First-principles data

crystal & space group & case & functional & remark & result \\
\hline
PbGe3Si & #44 & +3% uniaxial strain along [010], other dimensions held & PET-MAD-S 1.6 (machine-learned potential) & - & lowest optical phonon at the zone centre (negative if imaginary) 34.51 cm⁻¹ \\
FeRh2In & #166 & +2% biaxial strain in the (0001) plane & r2SCAN & not the ground state & calculated band gap 0.00 eV \\
V3Cr2W7 & #71 & +1.2% biaxial strain in the (100) plane & PET-OMAD-S (machine-learned potential) & - & lowest optical phonon at the zone centre (negative if imaginary) 114.3 cm⁻¹ \\
AgAl3Bi2Te2 & #115 & - & PBEsol & doubtful: two programs disagree under PBEsol & lattice thermal conductivity along the c axis at 300 K 2.373 W/(m K) \\
Nb3Zn2In & #123 & - & MACE-MPA-0 (machine-learned potential) & - & shear modulus (Hill average) 60.45 GPa; Young's modulus (Hill average) 160.0 GPa; elastic constant C11 248.4 GPa; elastic constant C12 112.8 GPa; elastic constant C13 121.1 GPa; elastic constant C33 173.8 GPa \\
ScTaP2 & #123 & on the lattice of ScZrP2 & r2SCAN & - & density of states within about 0.2 eV of the Fermi level 0.547 states/eV per atom; mean Fermi velocity 6.428 10⁵ m/s; Drude plasma energy (mean over directions) 5.985 eV; Drude plasma energy (in the basal plane) 5.830 eV; Drude plasma energy (along c) 6.283 eV; resistivity times mean free path, ρλ (mean over directions) 9.646 10⁻¹⁶ Ω m² \\
WGeSi & #15 & - & optB88-vdW & - & volume 14.8 Å³/atom \\
CdZn2Te3 & Cc & - & bond-order (force field) & - & shear modulus (Hill average) 20.91 GPa; Young's modulus (Hill average) 54.86 GPa; Poisson's ratio (Hill average) 0.312; longitudinal speed of sound in a polycrystal 3.604 km/s; transverse speed of sound in a polycrystal 1.885 km/s; elastic Debye temperature 203.3 K \\
SiO2 & #122 & +3% uniaxial strain along [110], other dimensions held & r2SCAN & - & mean distance to the nearest neighbour 1.613 Å; shortest distance from Si to its first shell of neighbours 1.613 Å; longest distance from Si to its first shell of neighbours 1.613 Å \\
La2Sc4InGa5 & #139 & - & PET-OMat-S (machine-learned potential) & - & formation energy -0.54 eV/atom \\
YZr3 & #25 & - & PBEsol & - & formation energy 0.06 eV/atom \\
Li2MgCdN2 & #160 & on the lattice of Li2MgZnN2 & PBEsol & without LO-TO splitting & highest zone-center phonon 626 cm-1 \\
Sb4BNAs4 & I-4 & - & PBEsol & - & elastic constant C33 118.1 GPa; elastic constant C44 23.22 GPa; Poisson's ratio (Hill average) 0.320; longitudinal speed of sound in a polycrystal 3.723 km/s; transverse speed of sound in a polycrystal 1.915 km/s; elastic Debye temperature 229.2 K \\
BeCdO2 & #122 & at 6 GPa & PBEsol & - & static dielectric constant 11.2 \\
Mg2SeTe & #166 & at 1 GPa & r2SCAN & - & calculated band gap 1.03 eV \\
In4GaN5 & Imm2 & - & GFN1-xTB (tight binding) & - & volume 16.3 Å³/atom \\